{"formula": "YbMgGe", "sg": "Pnma", "case": "(210) slab", "xc": "r2SCAN", "work function [eV]": 3.79}
{"formula": "BaIn2Al2", "sg": "I4/mmm", "case": "(101) surface", "xc": "r2SCAN", "work function [eV]": 2.69}
{"formula": "NiInSb", "sg": "F4̄3m", "case": "(110) slab, spin-paired calculation", "xc": "r²SCAN+rVV10", "work function [eV]": 4.48}
{"formula": "alpha-TiO", "case": "(101) slab", "xc": "r2SCAN", "work function [eV]": 2.73, "lab value": "TiO (phase not stated): work function 4.7 eV (photoemission spectroscopy)"}